First-principles data

According to r2SCAN meta-GGA, the (101) surface of Rb2Li2GeO4 (P-1) (ending in Li over 2 Rb, from the bulk band edges) has an ionization potential of 4.12 eV.
At the r2SCAN meta-GGA level, the (001) face of barium tungstate (BaWO₄) (#14) (terminated by O over 2 O, from the bulk band edges) shows an ionization potential of 5.96 eV.
According to HSE06 hybrid DFT, the (111) surface of BaSrMnWO6 (F-43m) (ending in half a plane of Mn over BaO3, from the bulk band edges) has an ionization potential of 3.75 eV.
According to r²SCAN+rVV10, the (02-21) face of Cu-MOF-74 (C₈H₂Cu₂O₆) (terminated by O over 2 O (out of HCO₂), HC (out of HCO₂) and Cu, from the bulk band edges) has an ionization potential of 6.41 eV.
At the HSE06 hybrid DFT level, the (10-2) face of WCaF₅ (#15) (terminated by F over CaWF₃, from the bulk band edges) shows an ionization potential of 4.65 eV.
At the HSE06 hybrid DFT level, the (100) surface of Sr2V2O7 (P-1) (ending in O over O and O, from the bulk band edges) shows an ionization potential of 7.51 eV.
At the r²SCAN+rVV10 level, the (10-1) face of KSb₂Se₄ (#2) (terminated by K over Se, from the bulk band edges) shows an ionization potential of 4.22 eV.
According to HSE06 hybrid DFT, the (01-12) face of Zr₇Ca₂O₁₆ (#148) (terminated by O over O, O, Zr and Ca, from the bulk band edges) has an ionization potential of 8.12 eV.
According to r²SCAN+rVV10, the (011) surface of Pb2HgCrO6 (P-1) (ending in Pb (out of PbO) over O (out of PbO) and Hg, from the bulk band edges) has an ionization potential of 5.33 eV.
At the r2SCAN meta-GGA level, the (102) face of tantalum pentoxide (Ta₂O₅) (#51) (terminated by half a plane of TaO over O, from the bulk band edges) shows an ionization potential of 6.18 eV.
When SnS (Pnma) is measured, the ionisation energy is 4.71 eV (single crystal, 300 K, XPS). According to HSE06 hybrid DFT, the (150) face of tin monosulfide (SnS) (#36) (terminated by Sn over S and Sn, from the bulk band edges) has an ionization potential of 4.64 eV.
At the r2SCAN meta-GGA level, the (001) face of BaRe₂O₈·H₂O (#2) (terminated by 2 H over 2 O, from the bulk band edges) shows an ionization potential of 7.41 eV.
At the r2SCAN meta-GGA level, the (31-1) surface of Bi4FeS7 (C2/m) (ending in S over Bi, from the bulk band edges) shows an ionization potential of 4.44 eV.
According to r²SCAN+U, the (001) face of MnLaTeO₆ (#15) (terminated by half a plane of La over O, from the bulk band edges) has an ionization potential of 3.26 eV.
According to r2SCAN meta-GGA, the (001) surface of monoclinic ZrO2 (P21/c) (ending in O over O and Zr, from the bulk band edges) has an ionization potential of 7.50 eV.
At the r²SCAN+rVV10 level, the (101) face of GaInCu₂Te₄ (#82) (terminated by Te over In, from the bulk band edges) shows an ionization potential of 4.81 eV.
According to HSE06 hybrid DFT, the (110) surface of half-Heusler ScAuSn (F-43m) (ending in ScAuSn over ScAuSn, from the bulk band edges) has an ionization potential of 4.31 eV.
At the HSE06 hybrid DFT level, the (010) face of Ge₅Si₁₁ (#1) (terminated by Ge over Si and Si, from the bulk band edges) shows an ionization potential of 5.15 eV.
According to r2SCAN meta-GGA, the (21-1) face of Y₁₃Gd₃O₂₄ (#5) (terminated by 3 O over 3 O, 3 O, 3 O and Gd₂Y₄, from the bulk band edges) has an ionization potential of 6.00 eV.
According to HSE06 hybrid DFT, the (110) face of Sb₆O₁₅S₂ (#37) (terminated by half a plane of O over S (out of OS), O, O (out of OS), O, Sb, half a plane of O and Sb, from the bulk band edges) has an ionization potential of 8.94 eV.
According to HSE06 hybrid DFT, the (001) surface of La2Zn2O5 (Pnma) (ending in 2 O over O, from the bulk band edges) has an ionization potential of 5.11 eV.
According to r²SCAN+U, the (01-2) face of Na₂Ni(SeO₄)₂·2H₂O (#2) (terminated by H over H, 2 O and Na, from the bulk band edges) has an ionization potential of 7.21 eV.
At the r²SCAN+rVV10 level, the (20-1) face of C₆H₂Cl₃OTl (#15) (terminated by HCl (out of TlHOCl) over C, C, Cl (out of HCl), C, C, H (out of HCl), C, C, TlO (out of TlHOCl) and Cl, from the bulk band edges) shows an ionization potential of 5.51 eV.
According to r2SCAN meta-GGA, the (10-11) surface of LiSbS2 (R-3) (ending in Sb over S, from the bulk band edges) has an ionization potential of 5.44 eV.
According to r2SCAN meta-GGA, the (10-11) face of strontium zinc niobate (Sr₃ZnNb₂O₉) (#164) (terminated by half a plane of ZnO₂ over SrO, from the bulk band edges) has an ionization potential of 5.90 eV.
According to HSE06 hybrid DFT, the (10-10) surface of Ag2GaAlO4 (P-3m1) (ending in AgO2 over GaAl, from the bulk band edges) has an ionization potential of 6.43 eV.
At the HSE06 hybrid DFT level, the (103) face of β-Cu₂BaS₂ (terminated by Cu over S, from the bulk band edges) shows an ionization potential of 4.43 eV.
According to r2SCAN meta-GGA, the (011) face of BeSiAsP (#24) (terminated by half a plane of As over Be, from the bulk band edges) has an ionization potential of 4.98 eV.
At the r2SCAN meta-GGA level, the (100) face of Mn₃K₂S₄ (#13) (terminated by half a plane of K over 2 S, from the bulk band edges) shows an ionization potential of 2.33 eV.
According to r2SCAN meta-GGA, the (10-11) surface of Ca3SeS2 (P-3m1) (ending in half a plane of Ca over S, Ca and Se, from the bulk band edges) has an ionization potential of 4.56 eV.
At the HSE06 hybrid DFT level, the (110) surface of half-Heusler LiCdAs (F-43m) (ending in LiCdAs over LiCdAs, from the bulk band edges) shows an ionization potential of 4.46 eV.
According to r2SCAN meta-GGA, the (001) face of niobium nitride (NbN) (#109) (terminated by N over Nb, from the bulk band edges) has an ionization potential of 5.30 eV.